Compound  Symmetry  Case  Method  Remark  Result
orthorhombic SrPbGeSe4  Ama2  -  GGA-PBEsol  -  formation energy -0.86 eV/atom
tetragonal MnFeSi2  P4/mmm  neutral iron-on-manganese antisite defect, 32-atom host supercell  PBEsol+DMFT  -  largest lasting moment of a d shell in the paramagnet 0.325 μB; largest instantaneous moment of a d shell 1.778 μB
trigonal Co7Ni2  P-31m  (10-11) slab, 9.4-Å-thick slab  GGA-PBEsol  -  magnetic moment 1.47 μB/atom
Ca4InSb  P4/mmm  (101) surface, 8.6 Å film  GGA-PBEsol  -  electron affinity 2.39 eV
orthorhombic LaAu2  Imma  (110) slab, 5.9-Å-thick slab  GGA-PBEsol  -  work function 3.55 eV
monoclinic Y3NbFe8  Cm  -  r2SCAN meta-GGA  -  lattice constant a 8.881 Å; lattice constant b 5.128 Å; lattice constant c 8.871 Å
rhombohedral BaSrPBr  R3m  neutral vacant phosphorus site, 28-atom host supercell  PBEsol+D3  doubtful  net spin moment of the cell 0.000 μB; largest spin moment on one atom 0.000 μB
TiNb  I4/mmm  -  r2SCAN meta-GGA  -  density of states within about 0.4 eV of the Fermi level 1.589 states/eV per atom